## silanol-terminated SiO2 (α-cristobalite, (101) face) with 4.9 single ≡Si–OH sites per nm², C atom (in CH3Cl3Ta; bonded to 3 H and Ta) of the adsorbed product of the step O-TaCl4* + AlMe3 → O-TaMeCl3* + AlMe2Cl (earlier: TaCl5 binds at O-H and loses Cl as HCl), θ = 0.61 nm⁻²
r2SCAN ΔSCF on r2SCAN+rVV10 geometries results
remark: not checked against measurements; the product may have lower forms
C 1s photoelectron binding-energy shift ΔEb, taking C bonded to 3 H and Al in gaseous (CH3)3Al as zero: 0.17 eV
ΔBE_initial(C 1s) vs. C bonded to 3 H and Al in AlMe3(g): 1.23 eV
final-state (screening) part of the C 1s shift (relative to C bonded to 3 H and Al in gaseous AlMe3): -1.06 eV